Calculated properties

Compound & Symmetry & System & Theory & Calculated smallest direct gap [eV] \\
\hline
CaPbZr$_{2}$O$_{6}$ & P4/mmm & - & DFT-LDA & 2.857 \\
Ge3Si3N8 & P-6 & +0.5% uniaxial strain along [0001] & HSE06@PBE & 4.724 \\